Within ωB97M-V//ωB97X-D3(BJ), the gas-phase dissociative ionization e⁻ + SbMe2Ph → SbMe2⁺ + Ph + 2 e⁻ (remark: not checked against measurements) is found to have a reaction threshold energy from thermochemistry at 0 K of 10.44 eV.
Y on Mo's site beside a vacancy of Te in free-standing monolayer 2H-MoTe2 was studied in DFT-HSE06 (remark: may be a broken-symmetry spin state; such sites, shapes and spins missed their lab check), where its total spin magnetisation (q = 0) equals 1 Bohr magnetons, its total spin magnetisation (q = -1) equals 0.0 Bohr magnetons and its total spin magnetisation (q = -2) equals 1 Bohr magnetons.
Within r²SCAN-D4/SMD//B3LYP-D4 with 12 explicit outer waters, the aqueous acid–base equilibrium [MoO₂(C₃H₃O₄)₂(H₂O)] ⇌ H⁺ + [MoO₂(C₃H₂O₄)(C₃H₃O₄)(H₂O)]⁻ (ligand, in any protonation state: malonate) (remark: the same calculation in ωB97M-V/SMD missed its lab check; the method's mean absolute error on like measurements is 2.6 log units; a species often fell apart among outer waters) is found to have a −log K_a at 25 °C of 2.4.
Within r²SCAN+rVV10, lattice diffusion of Cl in Cu (remark: the same calculation in r2SCAN missed its lab check) is found to have an excess energy of Cl on a substitutional site over the most favorable Cl configuration there of 0.00 eV and an E(Cl_Cu + V_Cu pair) − E(most stable Cl state there) of 0.39 eV.
Within HSE06 (relaxed in HSE06) + transition-state theory with r²SCAN prefactors, interstitial H in a non-crystalline In-W-Zn mixed oxide (In:W:Zn = 3:1:2 by moles of metal) (155-atom sample no. 4) (remark: a learned potential made the glass; the activation energy is too high, to judge by measurements on In-Ga-Zn oxides) is found to have a log10 D_eff [cm²/s] (T = 100 °C, E_F = CBM, trapping at q = -1) of -22.1, a log10 D_eff [cm²/s] (T = 200 °C, E_F = CBM, trapping at q = -1) of -17.9, a log10 D_eff [cm²/s] (T = 300 °C, E_F = CBM, trapping at q = -1) of -15.2 and a log10 D_eff [cm²/s] (T = 400 °C, E_F = CBM, trapping at q = -1) of -13.3.
A C atom (bonded to H and 2 C; one of 3 alike) of intact adsorbed pyridine on clean In₀.₅Ga₀.₅As(110) surface (coverage 0.69 per nm²) was studied in r²SCAN ΔSCF on r²SCAN+rVV10 geometries (remark: not checked against measurements; the alloy is an ordered stand-in; less sure, as electrons probably drifted into a level that the hole pulls down), where its C 1s core-level shift relative to C bonded to H and 2 C in gas-phase pyridine, averaged over 3 such atoms equals -0.50 eV and its final-state (screening) part of the C 1s shift (relative to C bonded to H and 2 C in gaseous pyridine, a mean over 3 such atoms) equals -1.85 eV.
Cu incorporated on the Si sublattice (CuSi) in 3C-SiC in F4̄3m, No. 216 (3C polytype, charge -2, spin 1/2, about C1 symmetry, nucleus: C with 4 Si at 1.87 to 1.91 Å, 4.76 Å from the atom with the most spin, the lower in isotropic coupling's size of 2 such) was studied in PBEsol on HSE06 geometries, where its ¹³C Fermi contact term a equals 8.69 MHz, its anisotropic ¹³C HFC A_aniso (A∥ = A_iso + 2A_aniso) equals 1.98 MHz and its ∫(ρ↑ − ρ↓) dV over the atom's Voronoi cell equals 0.018 electrons.
Within harmonic transition-state theory on RPBE//rev-vdW-DF2, the reaction AlH3(N(CH3)3)* → AlH2(N(CH3)3)* + H* on Ru(0001) precovered with 1.3 hfac per nm² (1.59 nm² cell, hfac: hexafluoroacetylacetonate) (remark: it may split as it lands; may be too fast, as any rise to the separated fragments isn't counted) is found to have a log₁₀ of the forward rate constant k_f (s⁻¹) at 200 °C of 12.6, a log₁₀ of the forward rate constant k_f (s⁻¹) at 300 °C of 12.8 and a log₁₀ of the forward rate constant k_f (s⁻¹) at 400 °C of 12.9.